First-principles data

- Al-Si-Hf-La-O-N glass (cation ratio Al:Si:Hf:La = 70:14:9:7, N/(N+O) = 0.16): r²SCAN+rVV10 (remark: a learned potential made the glass) harmonic heat capacity at 500 K 0.721 kJ/(kg K), harmonic heat capacity at 600 K 0.759 kJ/(kg K)
- NbLaO$_{x}$ glass (Nb:La = 57:43): r²SCAN+rVV10 (remark: a learned potential made the glass) harmonic heat capacity at 100 K 0.188 kJ/(kg K), harmonic heat capacity at 150 K 0.270 kJ/(kg K), harmonic heat capacity at 200 K 0.330 kJ/(kg K), harmonic heat capacity at 250 K 0.374 kJ/(kg K), harmonic heat capacity at 300 K 0.406 kJ/(kg K), harmonic heat capacity at 400 K 0.447 kJ/(kg K)
- SiTiBAlO$_{x}$ glass (Si:Ti:B:Al = 69:13:11:7): r²SCAN+rVV10 (remark: a learned potential made the glass) harmonic heat capacity at 100 K 0.269 kJ/(kg K), harmonic heat capacity at 150 K 0.417 kJ/(kg K), harmonic heat capacity at 200 K 0.542 kJ/(kg K), harmonic heat capacity at 250 K 0.647 kJ/(kg K), harmonic heat capacity at 300 K 0.735 kJ/(kg K), harmonic heat capacity at 400 K 0.870 kJ/(kg K)
- glassy Co–Zr–Si–B (58 at.% Co, 8 at.% Zr, 18 at.% Si and 16 at.% B): DFT (r2SCAN) (remark: a learned potential made the glass) harmonic heat capacity at 100 K 0.219 kJ/(kg K), harmonic heat capacity at 150 K 0.317 kJ/(kg K), harmonic heat capacity at 200 K 0.377 kJ/(kg K), harmonic heat capacity at 250 K 0.416 kJ/(kg K), harmonic heat capacity at 300 K 0.441 kJ/(kg K), harmonic heat capacity at 400 K 0.470 kJ/(kg K)
- Ag–Se–S glass (11 at.% Ag, 60 at.% Se and 29 at.% S): r²SCAN+rVV10 (remark: a learned potential made the glass) harmonic heat capacity at 100 K 0.250 kJ/(kg K), harmonic heat capacity at 150 K 0.295 kJ/(kg K), harmonic heat capacity at 200 K 0.319 kJ/(kg K), harmonic heat capacity at 250 K 0.333 kJ/(kg K), harmonic heat capacity at 300 K 0.341 kJ/(kg K), harmonic heat capacity at 400 K 0.350 kJ/(kg K)
- amorphous Hf66Al34 oxide: r²SCAN+rVV10 (remark: a learned potential made the glass) harmonic heat capacity at 500 K 0.395 kJ/(kg K), harmonic heat capacity at 600 K 0.411 kJ/(kg K)
- amorphous B65Al19Si10Mg6 oxide: r²SCAN+rVV10 (remark: a learned potential made the glass) harmonic heat capacity at 100 K 0.323 kJ/(kg K), harmonic heat capacity at 150 K 0.482 kJ/(kg K), harmonic heat capacity at 200 K 0.623 kJ/(kg K), harmonic heat capacity at 250 K 0.746 kJ/(kg K), harmonic heat capacity at 300 K 0.852 kJ/(kg K), harmonic heat capacity at 400 K 1.02 kJ/(kg K)
- InSiMgZnO$_{x}$ glass (In:Si:Mg:Zn = 42:30:14:14): r²SCAN+rVV10 (remark: a learned potential made the glass) harmonic heat capacity at 500 K 0.580 kJ/(kg K), harmonic heat capacity at 600 K 0.604 kJ/(kg K)
- B–N glass (76 at.% B and 24 at.% N, mass density 2.393 g cm⁻³): r²SCAN+rVV10 (remark: a learned potential made the glass) harmonic heat capacity at 100 K 0.159 kJ/(kg K), harmonic heat capacity at 150 K 0.369 kJ/(kg K), harmonic heat capacity at 200 K 0.602 kJ/(kg K), harmonic heat capacity at 250 K 0.824 kJ/(kg K), harmonic heat capacity at 300 K 1.02 kJ/(kg K), harmonic heat capacity at 400 K 1.33 kJ/(kg K)
- SnAlO$_{x}$ glass (Sn:Al = 73:27): r²SCAN+rVV10 (remark: a learned potential made the glass) harmonic heat capacity at 100 K 0.159 kJ/(kg K), harmonic heat capacity at 150 K 0.248 kJ/(kg K), harmonic heat capacity at 200 K 0.320 kJ/(kg K), harmonic heat capacity at 250 K 0.377 kJ/(kg K), harmonic heat capacity at 300 K 0.419 kJ/(kg K), harmonic heat capacity at 400 K 0.474 kJ/(kg K)
- amorphous Al54Y46 oxynitride with 12% N: r²SCAN+rVV10 (remark: a learned potential made the glass) harmonic heat capacity at 500 K 0.674 kJ/(kg K), harmonic heat capacity at 600 K 0.701 kJ/(kg K)
- Ge–Sb–Se–S glass (23 at.% Ge, 29 at.% Sb, 24 at.% Se and 24 at.% S): r²SCAN+rVV10 (remark: a learned potential made the glass) harmonic heat capacity at 100 K 0.214 kJ/(kg K), harmonic heat capacity at 150 K 0.257 kJ/(kg K), harmonic heat capacity at 200 K 0.279 kJ/(kg K), harmonic heat capacity at 250 K 0.291 kJ/(kg K), harmonic heat capacity at 300 K 0.298 kJ/(kg K), harmonic heat capacity at 400 K 0.306 kJ/(kg K)
- HfTiTaZrO$_{x}$ glass (Hf:Ti:Ta:Zr = 54:22:13:11): r²SCAN+rVV10 (remark: a learned potential made the glass) harmonic heat capacity at 100 K 0.131 kJ/(kg K), harmonic heat capacity at 150 K 0.200 kJ/(kg K), harmonic heat capacity at 200 K 0.255 kJ/(kg K), harmonic heat capacity at 250 K 0.297 kJ/(kg K), harmonic heat capacity at 300 K 0.328 kJ/(kg K), harmonic heat capacity at 400 K 0.367 kJ/(kg K)
- zinc gallium oxide glass (Ga/(Zn+Ga) = 0.2): r²SCAN+rVV10 (remark: a learned potential made the glass) harmonic heat capacity at 100 K 0.236 kJ/(kg K), harmonic heat capacity at 150 K 0.332 kJ/(kg K), harmonic heat capacity at 200 K 0.404 kJ/(kg K), harmonic heat capacity at 250 K 0.457 kJ/(kg K), harmonic heat capacity at 300 K 0.495 kJ/(kg K), harmonic heat capacity at 400 K 0.542 kJ/(kg K)
- indium aluminum tin oxide glass (Al/(In+Al+Sn) = 0.11, Sn/(In+Al+Sn) = 0.09): r²SCAN+rVV10 (remark: a learned potential made the glass) harmonic heat capacity at 500 K 0.440 kJ/(kg K), harmonic heat capacity at 600 K 0.453 kJ/(kg K)
- HfTiScO$_{x}$ glass (Hf:Ti:Sc = 74:15:11): r²SCAN+rVV10 (remark: a learned potential made the glass) harmonic heat capacity at 100 K 0.126 kJ/(kg K), harmonic heat capacity at 150 K 0.192 kJ/(kg K), harmonic heat capacity at 200 K 0.245 kJ/(kg K), harmonic heat capacity at 250 K 0.285 kJ/(kg K), harmonic heat capacity at 300 K 0.314 kJ/(kg K), harmonic heat capacity at 400 K 0.352 kJ/(kg K)
- Sb–Te glass (22 at.% Sb and 78 at.% Te): r²SCAN+rVV10 (remark: a learned potential made the glass) harmonic heat capacity at 100 K 0.170 kJ/(kg K), harmonic heat capacity at 150 K 0.184 kJ/(kg K), harmonic heat capacity at 200 K 0.189 kJ/(kg K), harmonic heat capacity at 250 K 0.192 kJ/(kg K), harmonic heat capacity at 300 K 0.194 kJ/(kg K), harmonic heat capacity at 400 K 0.195 kJ/(kg K)
- SiAlBPO$_{x}$ glass (Si:Al:B:P = 35:31:20:14): r²SCAN+rVV10 (remark: a learned potential made the glass) harmonic heat capacity at 500 K 1.01 kJ/(kg K), harmonic heat capacity at 600 K 1.08 kJ/(kg K)
- Ge–Te–S glass (15 at.% Ge, 15 at.% Te and 70 at.% S): r²SCAN+rVV10 (remark: a learned potential made the glass) harmonic heat capacity at 500 K 0.456 kJ/(kg K), harmonic heat capacity at 600 K 0.461 kJ/(kg K)
- WPbTeO$_{x}$ glass (W:Pb:Te = 40:36:24): r²SCAN+rVV10 (remark: a learned potential made the glass) harmonic heat capacity at 500 K 0.320 kJ/(kg K), harmonic heat capacity at 600 K 0.330 kJ/(kg K)
- TiNbSiO$_{x}$ glass (Ti:Nb:Si = 51:39:10): r²SCAN+rVV10 (remark: a learned potential made the glass) harmonic heat capacity at 100 K 0.222 kJ/(kg K), harmonic heat capacity at 150 K 0.347 kJ/(kg K), harmonic heat capacity at 200 K 0.446 kJ/(kg K), harmonic heat capacity at 250 K 0.522 kJ/(kg K), harmonic heat capacity at 300 K 0.580 kJ/(kg K), harmonic heat capacity at 400 K 0.657 kJ/(kg K)
- titanium tellurium oxide glass (Ti$_{0.42}$Te$_{0.58}$O$_{2}$): r²SCAN+rVV10 (remark: a learned potential made the glass) harmonic heat capacity at 500 K 0.530 kJ/(kg K), harmonic heat capacity at 600 K 0.547 kJ/(kg K)
- In–Se–S glass (15 at.% In, 66 at.% Se and 19 at.% S): r²SCAN+rVV10 (remark: a learned potential made the glass) harmonic heat capacity at 500 K 0.324 kJ/(kg K), harmonic heat capacity at 600 K 0.326 kJ/(kg K)
- SnZnGaO$_{x}$ glass (Sn:Zn:Ga = 69:25:6): r²SCAN+rVV10 (remark: a learned potential made the glass) harmonic heat capacity at 500 K 0.467 kJ/(kg K), harmonic heat capacity at 600 K 0.482 kJ/(kg K)